First-principles data

Within r2SCAN, O₄PtZn₂ (Cmmm) is found to have a formation energy from the elements of -1.1 eV/atom.
Within r2SCAN, lead aluminate (PbAl₂O₄) (Ama2) is found to have a formation energy from the elements of -2.7 eV/atom.